{"compound": "h-BN", "space_group": "P63/mmc", "system": "C on N's site next to Mg on B's site, at the measured lattice, charge +1, spin 1/2, about Cs symmetry", "method": "PBEsol on HSE06 geometries", "total net spin on boron atoms [electrons]": 0.05, "total net spin on carbon atoms [electrons]": -0.05, "total net spin on magnesium atoms [electrons]": 0.00, "total net spin on nitrogen atoms [electrons]": 1.00}